* rhombohedral ScBiSb2S6 in R3m: DFT (LDA) reciprocal of the direction-averaged inverse hole effective mass 0.280 m₀
* triclinic PtSe2Br6 in P-1: rVV10 (remark: doubtful) reciprocal of the direction-averaged inverse hole effective mass 0.652 m₀
* trigonal Zn3Mg3S4Te2 in P3m1: DFT-r2SCAN reciprocal of the direction-averaged inverse hole effective mass 0.450 m₀
* monoclinic Hg3Cd3Se2S4 in Cm: DFT-r2SCAN reciprocal of the direction-averaged inverse hole effective mass 0.171 m₀, highest phonon frequency at q = 0 for the cell used in the calculation 280.2 cm^-1
* LuWN3 in P21/m: DFT-r2SCAN reciprocal of the direction-averaged inverse hole effective mass 0.727 m₀, Hill-averaged shear modulus G_H 45.31 GPa, Young's modulus (Voigt–Reuss–Hill average) 115.8 GPa, Poisson's ratio from the Hill-averaged bulk and shear moduli 0.278, longitudinal sound velocity v_l (polycrystalline) 4.050 km/s
* monoclinic HgSn3Pb2S6 in Cm: DFT-HSE06 (remark: doubtful) reciprocal of the direction-averaged inverse hole effective mass 0.567 m₀
* orthorhombic ordered Sn0.25Si0.75O2 in Pmmm: DFT (LDA) reciprocal of the direction-averaged inverse hole effective mass 1.333 m₀, Hill-averaged shear modulus G_H 160.9 GPa, Young's modulus (Voigt–Reuss–Hill average) 405.1 GPa, Poisson's ratio from the Hill-averaged bulk and shear moduli 0.259, longitudinal sound velocity v_l (polycrystalline) 9.738 km/s
* tetragonal AlCd2AuS4 in I-42m: r²SCAN+rVV10+SOC reciprocal of the direction-averaged inverse hole effective mass 0.870 m₀
* tetragonal Na2RbTeF in P4/mmm: DFT-PBEsol reciprocal of the direction-averaged inverse hole effective mass 0.647 m₀, Hill-averaged shear modulus G_H 14.10 GPa, Young's modulus (Voigt–Reuss–Hill average) 35.78 GPa, elastic stiffness constant C11 41.21 GPa, elastic stiffness constant C12 27.26 GPa
* monoclinic VCd2O4 in C2/m: HSE12 (remark: doubtful) reciprocal of the direction-averaged inverse hole effective mass 1.510 m₀
* rhombohedral TlCsBr2 in R-3m: DFT-r2SCAN (remark: doubtful) reciprocal of the direction-averaged inverse hole effective mass 1.543 m₀
* rhombohedral InKCl3 in R3: DFT-r2SCAN reciprocal of the direction-averaged inverse hole effective mass 1.423 m₀
* AuIrS2 in R-3m: DFT-r2SCAN reciprocal of the direction-averaged inverse hole effective mass 0.597 m₀
* AgZnAsO4 in I-4: DFT-r2SCAN (remark: doubtful) reciprocal of the direction-averaged inverse hole effective mass 2.166 m₀
* Rb2PbZnF6 in Fm-3m: DFT-r2SCAN reciprocal of the direction-averaged inverse hole effective mass 0.861 m₀
* tetragonal SnIn2ZnN4 in I-4: mBJ reciprocal of the direction-averaged inverse hole effective mass 0.272 m₀
* cubic TiK2TeO6 in Fm-3m: DFT-PBEsol (remark: doubtful) reciprocal of the direction-averaged inverse hole effective mass 1.246 m₀
* orthorhombic AlNa2I3 in Immm: DFT-r2SCAN reciprocal of the direction-averaged inverse hole effective mass 0.447 m₀
* rhombohedral Sn3SeS5 in R3: rev-vdW-DF2 reciprocal of the direction-averaged inverse hole effective mass 1.062 m₀
* tetragonal VAsO5 in P4/nmm: rVV10 reciprocal of the direction-averaged inverse hole effective mass 1.726 m₀, Hill-averaged shear modulus G_H 38.65 GPa, Young's modulus (Voigt–Reuss–Hill average) 97.34 GPa, elastic stiffness constant C11 220.4 GPa, elastic stiffness constant C12 70.68 GPa
* monoclinic Bi3AsS2Se4 in Cm: rVV10 (remark: doubtful: the gap is so narrow that the bands may be inverted) reciprocal of the direction-averaged inverse hole effective mass 0.348 m₀
* Mg2ZnCd3O6 in P1: r²SCAN+D4 (remark: doubtful) reciprocal of the direction-averaged inverse hole effective mass 0.718 m₀
* monoclinic Ni2Ge3O8 in C2/m: DFT-r2SCAN (remark: doubtful) reciprocal of the direction-averaged inverse hole effective mass 1.854 m₀
* AlB2PAs2 in Imm2: SCAN reciprocal of the direction-averaged inverse hole effective mass 0.264 m₀
* monoclinic Ge4S2SeTe in Cm: DFT (LDA) (remark: doubtful: the gap is so narrow that the bands may be inverted) reciprocal of the direction-averaged inverse hole effective mass 0.075 m₀
* Li2O in Fm-3m, +4.5% uniaxial strain along [111], other dimensions held: DFT-PBEsol reciprocal of the direction-averaged inverse hole effective mass 1.382 m₀, E(ε) − E(0) 6.250 meV per atom, uniaxial stress (tension positive) 6.032 GPa
* monoclinic GaKSe2 in C2/c: WC reciprocal of the direction-averaged inverse hole effective mass 0.996 m₀
* rhombohedral IrLaH6 in R-3m: DFT-r2SCAN reciprocal of the direction-averaged inverse hole effective mass 0.468 m₀
* monoclinic Mg7S2Se2Te3 in C2/m: DFT-PBEsol reciprocal of the direction-averaged inverse hole effective mass 0.391 m₀
* monoclinic Al3BNP3 in Cm: DFT-r2SCAN reciprocal of the direction-averaged inverse hole effective mass 0.362 m₀
* orthorhombic Hg2Mg2Te3Se in Fmm2: DFT-PBEsol reciprocal of the direction-averaged inverse hole effective mass 0.157 m₀, Hill-averaged shear modulus G_H 13.07 GPa, Young's modulus (Voigt–Reuss–Hill average) 35.43 GPa, highest phonon frequency at q = 0 for the cell used in the calculation 270.6 cm^-1, formation energy referenced to the P-4m2 phases of MgHgTe2 and MgHgSe2 4.875 meV per atom, Poisson's ratio from the Hill-averaged bulk and shear moduli 0.355
* tetragonal YInSc2N4 in P4mm: WC reciprocal of the direction-averaged inverse hole effective mass 0.366 m₀